Calculations on B at the Si position in alpha-quartz silica (charge +1, spin 1, about C2 symmetry, nucleus: B with 4 O at 1.41 to 1.47 Å, part of the defect, 1.47 Å from the atom with the most spin) with r2SCAN on HSE06 geometries (remark: a lower, rearranged state exists; HSE06, which gave the structure, may spread the hole too far; in a test radical the isotropic part was over 25% off the all-electron value) yield an isotropic ¹¹B hyperfine coupling a of -17.8 MHz and an axial ¹¹B hyperfine coupling b (A∥ = a + 2b) of 0.95 MHz.

Calculations on interstitial N in cubic boron nitride (charge +1, spin 1, about D2d symmetry, nucleus: B with 4 N at 1.55 to 1.59 Å, 2.87 Å from the atom with the most spin, mean of 8 alike) with DD-PBE0 on HSE06 geometries yield an isotropic ¹¹B hyperfine coupling a of 0.09 MHz, an axial ¹¹B hyperfine coupling b (A∥ = a + 2b) of 0.75 MHz, a quadrupole coupling eQVzz/h of ¹¹B of -0.28 MHz and a net spin on the atom (in its Voronoi cell) of 0.000 electrons.

Calculations on a pair made of a Si vacancy and B at the Ge position in zinc-blende SiGe (F4̄3m) (an ordered alloy, charge -1, spin 1, about C3v symmetry, nucleus: B with 3 Si at 2.04 Å, part of the defect, 4.22 Å from the atom with the most spin) with DD-PBE0 on HSE06 geometries (remark: the ground state is unsure) yield an isotropic ¹¹B hyperfine coupling a of -0.29 MHz, an axial ¹¹B hyperfine coupling b (A∥ = a + 2b) of -0.29 MHz, a quadrupole coupling eQVzz/h of ¹¹B of 3.60 MHz and a net spin on the atom (in its Voronoi cell) of 0.002 electrons.

With PBEsol on HSE06 geometries, we obtain for a pair made of B at the Ga position and B at the Ga position in wurtzite gallium nitride (charge +1, spin 1/2, about C1 symmetry, nucleus: B with 4 N at 1.60 to 1.66 Å, part of the defect, 1.6 Å from the atom with the most spin) an isotropic ¹¹B hyperfine coupling a of -16.9 MHz, an axial ¹¹B hyperfine coupling b (A∥ = a + 2b) of 2.17 MHz, a quadrupole coupling eQVzz/h of ¹¹B of -0.28 MHz and a net spin on the atom (in its Voronoi cell) of -0.006 electrons.

With PBEsol on HSE06 geometries, we obtain for B on Si's site next to interstitial Si in diamond cubic Si (Fd-3m) (charge 0, spin 1/2, about Cs symmetry, nucleus: B with 4 Si at 1.98 to 2.14 Å, part of the defect and with the most spin) (remark: this charge is never the stable one) an isotropic ¹¹B hyperfine coupling a of 24.5 MHz, an axial ¹¹B hyperfine coupling b (A∥ = a + 2b) of 15.2 MHz, a quadrupole coupling eQVzz/h of ¹¹B of -1.23 MHz and a net spin on the atom (in its Voronoi cell) of 0.262 electrons.

Calculations on B at the C position in 3C-silicon carbide (F4̄3m) (3C polytype, charge +1, spin 1, about C3v symmetry, nucleus: B with 4 Si at 1.93 to 2.02 Å, part of the defect and with the most spin) with PBEsol on HSE06 geometries (remark: the ground state is unsure) yield an isotropic ¹¹B hyperfine coupling a of 7.70 MHz, an axial ¹¹B hyperfine coupling b (A∥ = a + 2b) of -7.95 MHz, a quadrupole coupling eQVzz/h of ¹¹B of -1.59 MHz and a net spin on the atom (in its Voronoi cell) of 0.456 electrons.

With PBEsol on HSE06 geometries, we obtain for B on Al's site next to a vacancy of Al in wurtzite AlN (P63mc) (charge 0, spin 3/2, about C1 symmetry, nucleus: B with 4 N at 1.59 to 1.67 Å, part of the defect, 1.59 Å from the atom with the most spin) an isotropic ¹¹B hyperfine coupling a of -5.95 MHz, an axial ¹¹B hyperfine coupling b (A∥ = a + 2b) of 0.76 MHz, a quadrupole coupling eQVzz/h of ¹¹B of -0.40 MHz and a net spin on the atom (in its Voronoi cell) of -0.005 electrons.

Calculations on B at the Si position in β-silicon nitride (charge 0, spin 1/2, about Cs symmetry, nucleus: B with 4 N at 1.57 to 1.74 Å, part of the defect, 1.74 Å from the atom with the most spin) with DD-PBE0 on HSE06 geometries yield an isotropic ¹¹B hyperfine coupling a of -13.3 MHz, an axial ¹¹B hyperfine coupling b (A∥ = a + 2b) of 1.64 MHz, a quadrupole coupling eQVzz/h of ¹¹B of 1.26 MHz and a net spin on the atom (in its Voronoi cell) of -0.011 electrons.

With DD-PBE0 on HSE06 geometries, we obtain for B at the Si position in hafnon (hafnium silicate) (charge 0, spin 1/2, about Cs symmetry, nucleus: B with 4 O at 1.45 to 1.63 Å, part of the defect, 1.63 Å from the atom with the most spin) an isotropic ¹¹B hyperfine coupling a of -13.4 MHz, an axial ¹¹B hyperfine coupling b (A∥ = a + 2b) of 2.93 MHz, a quadrupole coupling eQVzz/h of ¹¹B of 1.79 MHz and a net spin on the atom (in its Voronoi cell) of -0.014 electrons.

With HSE, we obtain for a pair made of a C vacancy and substitutional B in carbon (Fd3̄m) (charge -1, spin 1, about C3v symmetry, nucleus: B with 3 C at 1.57 Å, part of the defect, 2.58 Å from the atom with the most spin) (remark: in a test radical the isotropic part was over 25% off the all-electron value) an isotropic ¹¹B hyperfine coupling a of -11.9 MHz and an axial ¹¹B hyperfine coupling b (A∥ = a + 2b) of -1.98 MHz.

With PBEsol on HSE06 geometries, we obtain for B on Hf's site in monoclinic HfO2 (P21/c) (charge 0, spin 1/2, about C1 symmetry, nucleus: B with 3 O at 1.37 to 1.40 Å and 1 Hf at 2.54 Å, part of the defect, 3.39 Å from the atom with the most spin) an isotropic ¹¹B hyperfine coupling a of 0.02 MHz, an axial ¹¹B hyperfine coupling b (A∥ = a + 2b) of 0.44 MHz, a quadrupole coupling eQVzz/h of ¹¹B of 3.14 MHz and a net spin on the atom (in its Voronoi cell) of 0.000 electrons.

With r2SCAN on HSE06 geometries, we obtain for B on Si's site next to a vacancy of N in Si2N2O (Cmc21) (charge -1, spin 1/2, about C1 symmetry, nucleus: B with 1 O at 1.42 Å and 2 N at 1.50 to 1.54 Å, part of the defect and with the most spin) (remark: this charge is never the stable one; in a test radical the isotropic part was over 25% off the all-electron value) an isotropic ¹¹B hyperfine coupling a of 100 MHz and an axial ¹¹B hyperfine coupling b (A∥ = a + 2b) of 17.0 MHz.